{"compound": "dissociation of SiFI into SiI and F in the gas phase", "method": "B2GP-PLYP-D3(BJ)//ωB97X-D3(BJ)", "remark": "not checked against measurements", "bond dissociation energy at 0 K [eV]": 6.07}
{"compound": "the gas-phase dissociation RuO → Ru + O", "method": "PBE0-D3(BJ)//ωB97X-D3(BJ)", "remark": "not checked against measurements; an atom's spin-orbit lowering may be too small", "bond dissociation energy at 0 K [eV]": 4.67}
{"compound": "dissociation of ScCl2I into ScCl2 and I in the gas phase", "method": "ωB97M-V//ωB97X-D3(BJ)", "remark": "not checked against measurements; unsure, as CCSD(T) disagrees", "bond dissociation energy at 0 K [eV]": 3.51}
{"compound": "vapor-phase dissociation of [ZnBr2]2 to two ZnBr2 molecules", "method": "B2GP-PLYP-D3(BJ)//ωB97X-D3(BJ)", "remark": "not checked against measurements", "bond dissociation energy at 0 K [eV]": 0.94}
{"compound": "gas-phase dissociation GaCl3(NHMe2) → GaCl2(NHMe2) + Cl", "method": "PBE0-D3(BJ)//ωB97X-D3(BJ)", "remark": "not checked against measurements", "bond dissociation energy at 0 K [eV]": 4.47}
{"compound": "gas-phase dissociation SiMe(OEt) → SiMe + OEt", "method": "CCSD(T)//ωB97X-D3(BJ)", "remark": "not checked against measurements; a structure keeps a stray imaginary mode", "bond dissociation energy at 0 K [eV]": 4.76}
{"compound": "gas-phase dissociation BCl3(PMe3) → BCl3 + PMe3", "method": "PBE0-D3(BJ)//ωB97X-D3(BJ)", "remark": "not checked against measurements", "bond dissociation energy at 0 K [eV]": 1.41}
{"compound": "gas-phase dissociation SnEt3Cl → SnEt3 + Cl", "method": "r²SCAN-D4//ωB97X-D3(BJ)", "remark": "not checked against measurements", "bond dissociation energy at 0 K [eV]": 4.22}
{"compound": "gas-phase dissociation GeMe(NH2) → Ge(NH2) + CH3", "method": "PBE0-D3(BJ)//ωB97X-D3(BJ)", "remark": "not checked against measurements", "bond dissociation energy at 0 K [eV]": 2.68}
{"compound": "gas-phase dissociation GaH(NEtMe) → Ga(NEtMe) + H", "method": "ωB97M-V//ωB97X-D3(BJ)", "remark": "not checked against measurements", "bond dissociation energy at 0 K [eV]": 1.26}
{"compound": "gas-phase dissociation Si(iBu)Cl3 → Si(iBu)Cl2 + Cl", "method": "r²SCAN-D4//ωB97X-D3(BJ)", "remark": "not checked against measurements", "bond dissociation energy at 0 K [eV]": 4.64}
{"compound": "dissociation of ScBr3 into ScBr2 and Br in the gas phase", "method": "r²SCAN-D4//ωB97X-D3(BJ)", "remark": "not checked against measurements", "bond dissociation energy at 0 K [eV]": 4.58}
{"compound": "gas-phase dissociation Si(OMe)2(OEt) → Si(OMe)2 + OEt", "method": "B2GP-PLYP-D3(BJ)//ωB97X-D3(BJ)", "remark": "not checked against measurements; a structure keeps a stray imaginary mode", "bond dissociation energy at 0 K [eV]": 2.84}
{"compound": "cleavage of the Co(SiH3)(CO)2–CO bond in gas-phase Co(SiH3)(CO)3", "method": "r²SCAN-D4//ωB97X-D3(BJ)", "remark": "not checked against measurements; the double hybrid and the other functionals disagree; a ground state's spin is unsure", "bond dissociation energy at 0 K [eV]": 2.26}
{"compound": "unimolecular gas-phase decomposition of W(N2) to W + N2", "method": "r²SCAN-D4//ωB97X-D3(BJ)", "remark": "not checked against measurements; includes a large, rough spin-orbit shift; a ground state's spin is unsure", "bond dissociation energy at 0 K [eV]": 0.54}
{"compound": "the gas-phase dissociation Me-amd → CH3NCCH3 + NMe", "system": "parent molecule: the neutral radical of the N,N'-dimethylacetamidinato ligand", "method": "r²SCAN-D4//ωB97X-D3(BJ)", "remark": "not checked against measurements", "bond dissociation energy at 0 K [eV]": 3.33}
{"compound": "cleavage of the BH–NH2 bond in gas-phase BH(NH2)", "method": "ωB97M-V//ωB97X-D3(BJ)", "remark": "not checked against measurements", "bond dissociation energy at 0 K [eV]": 5.01}
{"compound": "the gas-phase dissociation TaCl5(OH2) → TaCl4(OH2) + Cl", "method": "B2GP-PLYP-D3(BJ)//ωB97X-D3(BJ)", "remark": "not checked against measurements", "bond dissociation energy at 0 K [eV]": 3.77}
{"compound": "gas-phase dissociation Mo(NtBu)Br → MoBr + NtBu", "method": "ωB97M-V//ωB97X-D3(BJ)", "remark": "not checked against measurements", "bond dissociation energy at 0 K [eV]": 4.44}
{"compound": "gas-phase dissociation BMeI → BMe + I", "method": "ωB97M-V//ωB97X-D3(BJ)", "remark": "not checked against measurements", "bond dissociation energy at 0 K [eV]": 2.27}
{"compound": "the gas-phase dissociation TaClBr2 → TaBr2 + Cl", "method": "B2GP-PLYP-D3(BJ)//ωB97X-D3(BJ)", "remark": "not checked against measurements; a ground state's spin is unsure", "bond dissociation energy at 0 K [eV]": 4.77}
{"compound": "gas-phase dissociation Ge(OH)(OiPr) → Ge(OiPr) + OH", "method": "r²SCAN-D4//ωB97X-D3(BJ)", "remark": "not checked against measurements", "bond dissociation energy at 0 K [eV]": 4.43}
{"compound": "dissociation of SF2Cl into SFCl and F in the gas phase", "method": "ωB97M-V//ωB97X-D3(BJ)", "remark": "not checked against measurements", "bond dissociation energy at 0 K [eV]": 2.10}
{"compound": "dissociation of SF3Cl into SF3 and Cl in the gas phase", "method": "ωB97M-V//ωB97X-D3(BJ)", "remark": "not checked against measurements", "bond dissociation energy at 0 K [eV]": 2.40}